Calculations on the (121) intermetallic Mn2Ga3 surface (space group P4/m) with RPBE yield an adsorption energy of H by RPBE of -0.08 eV, an adsorption energy of OH by RPBE of -0.13 eV and an adsorption energy of H less that of OH by RPBE of 0.04 eV.

Calculations on the (001) surface of Zr4Pt13Au3 (space group C2/m) with RPBE yield an adsorption energy of H by RPBE of -0.15 eV, an adsorption energy of OH by RPBE of 0.97 eV and an adsorption energy of H less that of OH by RPBE of -1.12 eV.

With RPBE, we obtain for a (10-12)-oriented surface of tantalum vanadium oxide Ta2V4O9 (space group P-3c1) an adsorption energy of H by RPBE of -0.89 eV.

With RPBE, we obtain for the (111) intermetallic CaPuPb6 surface (space group Fm-3m) (slab: large) an adsorption energy of H by RPBE of 0.45 eV, an adsorption energy of CO by RPBE of -0.64 eV and an adsorption energy of H less that of CO by RPBE of 1.09 eV.

Calculations on the (001) intermetallic Ta2WAu2 surface (space group I4/mmm) (slab: large) with RPBE yield an adsorption energy of H by RPBE of 0.07 eV, an adsorption energy of Cl by RPBE of -0.57 eV and an adsorption energy of H less that of Cl by RPBE of 0.65 eV.

Calculations on the (10-11) surface of Mo3NiGe4 (space group R3) (slab: large) with RPBE yield an adsorption energy of H by RPBE of -0.15 eV, an adsorption energy of N by RPBE of -0.11 eV and an adsorption energy of H less that of N by RPBE of -0.04 eV.

Calculations on a (01-18)-oriented surface of lanthanum nickel bismuth sulfide La4NiBi3S (space group R3m) with RPBE yield an adsorption energy of H by RPBE of -0.24 eV.

Calculations on a (10-12)-oriented surface of scandium hafnium nitride ScHf2N3 (space group P-3m1) (slab: large) with RPBE yield an adsorption energy of H by RPBE of -0.40 eV.

Calculations on the (0001) intermetallic Ir3Pt2Pb2Sn4 surface (space group P-3m1) (slab: large) with RPBE yield an adsorption energy of H by RPBE of -0.12 eV, an adsorption energy of O by RPBE of 1.20 eV and an adsorption energy of H less that of O by RPBE of -1.32 eV.

Calculations on the (111) intermetallic YPt12Zn3 surface (space group Im-3m) with RPBE yield an adsorption energy of H by RPBE of -0.54 eV, an adsorption energy of OH by RPBE of -0.30 eV and an adsorption energy of H less that of OH by RPBE of -0.24 eV.

With RPBE, we obtain for the (110) L21 Cu2TiAl surface an adsorption energy of H by RPBE of -0.51 eV.

With RPBE, we obtain for the (01-11) surface of ZrCu2P2 (space group P-3m1) (slab: large) an adsorption energy of H by RPBE of 0.75 eV, an adsorption energy of CO by RPBE of -0.50 eV and an adsorption energy of H less that of CO by RPBE of 1.24 eV.